First-principles data

| compound | space group | system | functional | remark | substitution energy [eV] |
|---|---|---|---|---|---|
| α′-Ag3In | Pm-3m, no. 221 | point defect Mn_In, on 1 of 8 sublattice sites | PET-OMat-S (machine-learned potential) | - | 0.70 |
| Cs2AuSb | Cmcm, no. 63 | point defect Te_Sb, on 1 of 8 sublattice sites | LDA | doubtful: it includes the strain energy of another functional's geometry | -0.10 |